Calculated properties

When the band of the Si-O stretch of OH bonded to Si (mixed with the motion of the slab's own bonds; 3 modes per cell) at the reacting site after the step O-H* + HfI4 → O-HfI3* + HI on alpha-cristobalite SiO₂ (101) surface carrying 4.9 × 10¹⁴ single silanols/cm² (simulation cell of 1.6 nm²) is calculated with DFT-PBEsol (remark: such values missed their lab check in r2SCAN+rVV10; the product may have lower forms), the intensity-weighted ⟨ν̃_harm⟩ is 954 cm-1.